Relaxed structures from a DFT study of N on O's site next to Si on Hf's site in HfO2 (Pca21); at a 4-fold site of O

They can include metastable forms, forms that only their symmetry keeps from distorting, and reference structures, such as a clean host or a free molecule. Many lattices were held, and may come from another functional. Learned potentials proposed many of the starting structures, and made any amorphous part.

A supercell with the defect (31 Hf, 1 N, 63 O and 1 Si atoms, charge -1), relaxed in r2SCAN:
96
Lattice="10.4922 0 0 0 5.0301 10.1176 5.2461 -10.0602 0" pbc="T T T"
Hf 5.442 -8.901 0.009
Hf 13.277 -6.251 0.012
Hf 8.051 -6.211 0.017
Hf 10.656 -8.991 0.135
O 6.909 0.018 1.129
O 11.879 -5.271 1.264
O 6.659 -5.135 1.288
O 4.052 -4.89 1.285
O 9.269 -4.852 1.278
O 1.477 -0.207 1.26
O 9.404 0.142 1.271
N 4.232 -0.165 1.464
O 3.292 -2.384 1.717
O 5.995 -7.879 1.778
O 8.594 -7.266 1.777
O 13.838 -7.222 1.809
O 11.177 -2.902 1.816
O 5.841 -2.663 1.782
O 8.558 -2.164 1.816
O 11.203 -7.87 1.854
Si 4.661 -1.629 2.341
Hf 5.088 -6.245 2.542
Hf 10.293 -6.225 2.545
Hf 10.35 -1.193 2.532
Hf 2.535 1.097 2.548
Hf 12.88 -3.979 2.556
Hf 7.68 -3.806 2.562
Hf 7.705 1.15 2.574
O 6.401 -5.168 3.796
O 11.661 -5.225 3.812
O 3.805 -4.844 3.816
O 9.03 -4.819 3.791
O 1.225 -0.201 3.788
O 6.535 -0.156 3.817
O 9.141 0.207 3.798
O 4.499 -2.1 3.974
O 3.734 0.351 4.009
O 7.104 -7.833 4.298
O 12.394 -2.849 4.316
O 9.752 -2.171 4.329
O 12.389 -7.851 4.367
O 9.775 -7.166 4.362
O 15.014 -7.2 4.355
O 7.128 -2.847 4.359
Hf 5.381 -3.816 5.035
Hf 8.007 -1.12 5.029
Hf 5.417 1.128 5.024
Hf 8.017 -6.206 5.058
Hf 13.276 -6.211 5.094
Hf 10.646 -3.831 5.065
Hf 2.781 -1.134 5.067
Hf 10.67 1.172 5.059
O 6.63 -5.192 6.299
O 11.892 -5.202 6.322
O 9.268 -4.821 6.337
O 14.533 -4.843 6.322
O 11.91 -0.174 6.323
O 9.267 0.202 6.334
O 6.644 -0.196 6.352
O 4.055 0.165 6.4
O 5.949 -2.845 6.822
O 11.205 -2.834 6.839
O 3.388 -2.234 6.752
O 8.563 -2.161 6.874
O 0.703 2.174 6.869
O 5.95 2.173 6.87
O 3.297 2.874 6.856
O 8.563 2.875 6.902
Hf 10.322 -6.208 7.573
Hf 15.576 -6.193 7.585
Hf 12.929 -3.857 7.599
Hf 7.7 -3.848 7.577
Hf 5.086 -1.182 7.612
Hf 10.297 -1.195 7.624
Hf 2.457 1.181 7.616
Hf 7.682 1.178 7.602
O 11.691 -5.251 8.835
O 6.475 -5.222 8.841
O 14.335 -4.835 8.847
O 11.696 -0.186 8.848
O 9.082 -4.815 8.895
O 6.448 -0.194 8.876
O 3.822 0.157 8.887
O 9.068 0.184 8.866
O 12.393 -2.842 9.339
O 4.514 2.803 9.308
O 7.157 -2.844 9.365
O 4.53 -2.203 9.383
O 9.789 -2.182 9.428
O 1.917 2.152 9.411
O 7.156 2.152 9.426
O 9.81 2.852 9.39
Hf 5.383 1.162 10.108
Hf 10.655 1.164 10.116
Hf 2.833 3.865 10.106
Hf 8.056 3.863 10.108

A supercell with the defect (31 Hf, 1 N, 63 O and 1 Si atoms, charge -1), relaxed in HSE06:
96
Lattice="10.4922 0 0 0 5.0301 10.1176 5.2461 -10.0602 0" pbc="T T T"
Hf 5.443 -8.896 0.016
Hf 13.28 -6.254 0.02
Hf 8.052 -6.216 0.025
Hf 10.655 -3.863 0.003
Hf 10.659 -8.993 0.143
O 6.921 0.034 1.127
O 11.893 -5.26 1.268
O 6.674 -5.122 1.289
O 4.065 -4.902 1.287
O 9.284 -4.866 1.279
O 1.49 -0.193 1.262
O 9.419 0.124 1.267
N 4.235 -0.172 1.462
O 3.293 -2.395 1.705
O 6.002 -7.865 1.765
O 11.208 -7.863 1.844
O 8.603 -7.276 1.77
O 13.847 -7.235 1.798
O 11.182 -2.891 1.805
O 5.84 -2.659 1.774
O 8.562 -2.175 1.807
Si 4.655 -1.637 2.334
Hf 5.087 -6.249 2.548
Hf 10.35 -1.198 2.539
Hf 10.295 -6.229 2.551
Hf 12.876 -3.974 2.568
Hf 7.682 -3.806 2.574
Hf 2.537 1.1 2.557
Hf 7.701 1.155 2.585
O 6.388 -5.158 3.797
O 11.645 -5.208 3.814
O 3.791 -4.853 3.82
O 9.016 -4.832 3.794
O 1.218 -0.193 3.789
O 6.539 -0.14 3.832
O 9.134 0.2 3.799
O 4.492 -2.108 3.961
O 3.729 0.345 4.014
O 7.097 -7.824 4.288
O 15.006 -7.21 4.344
O 12.384 -2.837 4.307
O 9.743 -2.181 4.318
O 12.376 -7.832 4.353
O 9.768 -7.175 4.352
O 7.121 -2.839 4.352
Hf 5.384 -3.815 5.041
Hf 8.007 -1.12 5.036
Hf 5.416 1.131 5.031
Hf 8.019 -6.214 5.066
Hf 13.277 -6.214 5.103
Hf 10.644 -3.825 5.075
Hf 2.781 -1.132 5.072
Hf 10.671 1.175 5.065
O 6.644 -5.181 6.3
O 11.905 -5.19 6.325
O 14.548 -4.855 6.323
O 9.28 -4.832 6.34
O 11.924 -0.161 6.322
O 9.279 0.19 6.336
O 6.656 -0.186 6.359
O 4.067 0.154 6.402
O 3.397 -2.244 6.739
O 5.957 -2.836 6.812
O 11.213 -2.824 6.831
O 3.306 2.863 6.847
O 8.572 -2.173 6.864
O 0.711 2.185 6.856
O 5.958 2.183 6.861
O 8.572 2.863 6.89
Hf 10.325 -6.212 7.581
Hf 15.576 -6.197 7.591
Hf 12.931 -3.851 7.606
Hf 7.701 -3.844 7.582
Hf 5.088 -1.186 7.618
Hf 10.294 -1.201 7.635
Hf 2.456 1.184 7.623
Hf 7.682 1.182 7.612
O 6.464 -5.212 8.843
O 11.681 -5.241 8.838
O 14.324 -4.846 8.846
O 11.683 -0.175 8.849
O 9.071 -4.825 8.898
O 6.435 -0.184 8.879
O 3.811 0.15 8.89
O 9.055 0.172 8.869
O 12.388 -2.83 9.328
O 4.507 2.795 9.302
O 7.149 -2.834 9.353
O 4.522 -2.214 9.37
O 9.78 -2.192 9.42
O 1.907 2.163 9.398
O 7.147 2.163 9.416
O 9.799 2.84 9.377
Hf 5.383 1.164 10.114
Hf 2.832 3.865 10.111
Hf 8.057 3.861 10.115

A supercell with the defect (31 Hf, 1 N, 63 O and 1 Si atoms, charge -1), relaxed in PBEsol:
96
Lattice="10.4922 0 0 0 5.0301 10.1176 5.2461 -10.0602 0" pbc="T T T"
Hf 5.441 -8.901 0.007
Hf 8.052 -6.209 0.013
Hf 13.277 -6.248 0.009
Hf 10.656 -8.988 0.127
O 6.898 0.01 1.132
O 11.874 -5.273 1.268
O 6.654 -5.137 1.292
O 4.046 -4.883 1.288
O 9.264 -4.848 1.283
O 1.468 -0.21 1.265
O 9.394 0.15 1.278
N 4.225 -0.148 1.459
O 3.292 -2.371 1.727
O 5.996 -7.881 1.779
O 8.592 -7.262 1.776
O 13.837 -7.217 1.808
O 11.178 -2.905 1.817
O 5.849 -2.67 1.789
O 8.56 -2.161 1.813
O 11.205 -7.872 1.852
Si 4.674 -1.609 2.358
Hf 5.086 -6.243 2.538
Hf 10.292 -6.224 2.541
Hf 10.347 -1.193 2.53
Hf 2.533 1.095 2.543
Hf 12.883 -3.979 2.553
Hf 7.679 -3.807 2.56
Hf 7.706 1.148 2.567
O 6.408 -5.176 3.802
O 11.666 -5.232 3.816
O 3.809 -4.846 3.819
O 9.034 -4.82 3.795
O 1.224 -0.204 3.794
O 6.525 -0.167 3.808
O 9.138 0.207 3.803
O 4.502 -2.11 3.996
O 3.737 0.336 4.002
O 7.11 -7.842 4.301
O 12.394 -2.854 4.317
O 9.751 -2.17 4.327
O 12.389 -7.861 4.367
O 9.774 -7.17 4.359
O 15.015 -7.199 4.352
O 7.131 -2.852 4.36
Hf 5.383 -3.82 5.034
Hf 8.008 -1.121 5.027
Hf 5.417 1.124 5.02
Hf 8.019 -6.207 5.055
Hf 13.276 -6.212 5.09
Hf 10.646 -3.835 5.06
Hf 2.778 -1.137 5.069
Hf 10.671 1.171 5.058
O 6.627 -5.196 6.305
O 11.888 -5.206 6.325
O 9.265 -4.82 6.339
O 14.528 -4.84 6.326
O 11.904 -0.177 6.329
O 9.262 0.203 6.337
O 6.639 -0.198 6.35
O 4.049 0.169 6.4
O 5.946 -2.849 6.823
O 11.203 -2.838 6.837
O 3.384 -2.228 6.761
O 8.56 -2.158 6.873
O 0.701 2.171 6.87
O 5.947 2.169 6.867
O 3.295 2.878 6.859
O 8.563 2.877 6.901
Hf 10.32 -6.207 7.57
Hf 15.575 -6.191 7.584
Hf 12.925 -3.86 7.596
Hf 7.697 -3.849 7.575
Hf 5.083 -1.181 7.61
Hf 10.296 -1.192 7.62
Hf 2.454 1.181 7.614
Hf 7.679 1.178 7.598
O 11.693 -5.251 8.837
O 6.477 -5.224 8.847
O 9.084 -4.81 8.896
O 14.337 -4.831 8.851
O 6.451 -0.195 8.878
O 11.699 -0.187 8.853
O 3.826 0.162 8.889
O 9.07 0.188 8.868
O 12.393 -2.844 9.339
O 4.517 2.81 9.313
O 7.157 -2.847 9.366
O 4.531 -2.198 9.385
O 9.788 -2.177 9.426
O 1.92 2.15 9.416
O 7.156 2.151 9.423
O 9.812 2.857 9.391
Hf 5.384 1.164 10.107
Hf 10.657 1.164 10.115
Hf 2.836 3.869 10.107
Hf 8.055 3.864 10.104

A supercell with the defect (31 Hf, 1 N, 63 O and 1 Si atoms, charge -1), relaxed in RPBE:
96
Lattice="10.4922 0 0 0 5.0301 10.1176 5.2461 -10.0602 0" pbc="T T T"
Hf 5.441 -8.903 0.001
Hf 8.05 -6.203 0.004
Hf 13.273 -6.246 0.002
Hf 10.651 -8.988 0.121
O 6.875 -0.018 1.134
O 11.859 -5.283 1.258
O 6.636 -5.148 1.285
O 4.031 -4.862 1.28
O 9.246 -4.829 1.274
O 1.454 -0.225 1.259
O 9.375 0.17 1.273
N 4.224 -0.132 1.459
O 5.983 -7.897 1.798
O 8.575 -7.245 1.791
O 13.818 -7.2 1.828
O 11.168 -2.918 1.839
O 5.846 -2.656 1.808
O 3.291 -2.335 1.777
O 8.551 -2.144 1.833
O 11.192 -7.885 1.872
Si 4.692 -1.575 2.387
Hf 5.084 -6.241 2.53
Hf 10.288 -6.219 2.532
Hf 12.889 -3.979 2.542
Hf 7.675 -3.804 2.549
Hf 10.345 -1.189 2.522
Hf 2.535 1.09 2.53
Hf 7.701 1.138 2.552
O 11.684 -5.256 3.807
O 6.422 -5.19 3.793
O 3.823 -4.837 3.81
O 9.05 -4.807 3.785
O 1.231 -0.218 3.787
O 6.499 -0.205 3.765
O 9.139 0.215 3.794
O 4.524 -2.098 4.028
O 3.749 0.324 3.979
O 7.124 -7.86 4.321
O 12.412 -2.877 4.339
O 9.768 -2.154 4.348
O 9.787 -7.161 4.375
O 15.03 -7.186 4.372
O 7.147 -2.872 4.379
O 7.166 2.158 4.394
Hf 8.016 -6.204 5.047
Hf 5.379 -3.824 5.029
Hf 8.001 -1.125 5.015
Hf 5.413 1.116 5.005
Hf 13.273 -6.217 5.08
Hf 10.646 -3.842 5.05
Hf 2.775 -1.143 5.063
Hf 10.668 1.167 5.053
O 6.612 -5.213 6.298
O 11.871 -5.224 6.314
O 9.249 -4.806 6.33
O 14.509 -4.829 6.317
O 6.62 -0.214 6.329
O 11.886 -0.195 6.324
O 9.244 0.216 6.326
O 4.032 0.183 6.387
O 5.93 -2.865 6.843
O 3.367 -2.212 6.785
O 11.186 -2.855 6.853
O 8.542 -2.141 6.89
O 0.683 2.152 6.894
O 5.929 2.151 6.882
O 3.277 2.894 6.877
O 8.546 2.893 6.924
Hf 10.317 -6.207 7.561
Hf 15.575 -6.189 7.58
Hf 7.695 -3.852 7.571
Hf 12.921 -3.866 7.589
Hf 5.077 -1.178 7.604
Hf 10.295 -1.19 7.61
Hf 2.453 1.179 7.609
Hf 7.677 1.173 7.586
O 11.704 -5.266 8.828
O 6.492 -5.238 8.84
O 14.35 -4.816 8.844
O 11.712 -0.202 8.846
O 9.096 -4.797 8.892
O 6.463 -0.207 8.866
O 3.838 0.174 8.88
O 9.084 0.204 8.857
O 4.53 2.822 9.326
O 7.17 -2.861 9.386
O 12.402 -2.86 9.357
O 4.544 -2.181 9.406
O 9.8 -2.162 9.444
O 1.94 2.133 9.443
O 7.172 2.134 9.442
O 9.83 2.877 9.415
Hf 5.386 1.168 10.104
Hf 10.657 1.164 10.109
Hf 2.845 3.868 10.114
Hf 8.052 3.866 10.097
